[r²SCAN] BaAcAg4 in P6/mmm: permittivity at 633 nm (ε1) = -10, permittivity at 633 nm (ε2) = 11
[r²SCAN] CaYAu4Zn2 in P4/mmm: resistivity times mean free path along worst axis = 11.7 ×10⁻¹⁶ Ω m²
[r²SCAN] Zr5InGa2 in I4/mcm: states at the Fermi level per eV per atom of its element (Zr 4d) = 0.86, states at the Fermi level per eV per atom of its element (In 5s) = 0.010, states at the Fermi level per eV per atom of its element (In 5p) = 0.14, states at the Fermi level per eV per atom of its element (Ga 4s) = 0.019, states at the Fermi level per eV per atom of its element (Ga 4p) = 0.24
[r²SCAN] Y6SnSe2S3 in C2/m: width of hyperbolic range = 0.00 eV, mean interband ε2 from 800 to 2500 nm = 25
[r²SCAN] Y2RhAu3Ga4 in P-4m2: states at Fermi level with spin-orbit coupling = 0.42 per eV per atom
[r2SCAN+rVV10] Cs2TlCu2Br7 in I4/mmm: volume = 30.1 Å³ per atom
[r2SCAN+rVV10] UBr2F2 in C2/m: magnetisation = 0.18 T
[r²SCAN] Rh5Pt7 in C2/m: elastic constant (C44) = 127 GPa, elastic constant (C55) = 120 GPa, elastic constant (C66) = 125 GPa, elastic constant (C15) = -1.0 GPa, elastic constant (C25) = -0.5 GPa, elastic constant (C35) = -1.6 GPa
[r²SCAN] Ca2MnGa3 in P63/mmc: volume = 20.1 Å³ per atom
[r²SCAN] BaSiO3 in P212121: hole mass (along a) = 4.5 m_e, hole mass (along b) = 5.3 m_e, hole mass (along c) = 12 m_e
[r²SCAN] ThMn2Si2 in I4/mmm (remark: metallic, and in good metals electrons carry most of the heat): bulk over shear modulus = 1.35, longitudinal sound speed = 5.30 km/s, transverse sound speed = 3.23 km/s, mean sound speed = 3.57 km/s, Debye temperature = 408 K, minimum lattice thermal conductivity = 0.97 W/(m K)
[r2SCAN+rVV10 shifted to the HSE06 gap] CdZnSe2 in Cm: refractive index at long wavelengths = 2.49, electronic permittivity = 6.19, refractive index at 589 nm = 2.76, birefringence at long wavelengths = 0.020, birefringence at 589 nm = 0.058, onset of direct absorption at 1 per μm = 1.92 eV